Calculated properties

At the RS-DDH level, half-Heusler TiPtGe [F-43m] (+1.6% biaxial strain in the (001) plane) shows a calculated minimum direct energy gap of 2.040 eV.